First-principles data

According to MACE-MPA-0 (machine-learned potential), L21 MnCo2Al (+0.8% biaxial strain in the (001) plane) has a volume of 11.8 Å³/atom.
According to MACE-MPA-0 (machine-learned potential), monoclinic Sr-Ir-Zn-Cd compound Sr2Ir2Zn3Cd (Pm) has a volume of 23.9 Å³/atom.
At the GGA-PBEsol level, orthorhombic B4PAs2Sb (Pmm2) (+0.5% biaxial strain in the (100) plane) shows a volume of 14.2 Å³/atom.
At the HSE06+D3(BJ) level, monoclinic BiSAt (P21/m) (+1.5% uniaxial strain along [100]) shows a volume of 33.8 Å³/atom.
At the GGA-PBEsol level, orthorhombic cesium cadmium mercury bromide Cs4CdHgBr2 (Amm2) shows a volume of 49.2 Å³/atom.
According to r²SCAN, rhombohedral gallium antimonide GaSb (R-3m) has a volume of 29.1 Å³/atom.
According to GGA-PBEsol, monoclinic iron nickel telluride FeNi2Te4 (C2/m) (+2% biaxial strain in the (001) plane) has a volume of 19.6 Å³/atom.
According to r²SCAN+SOC, orthorhombic zinc silicide ZnSi (Pnma) has a volume of 16.7 Å³/atom.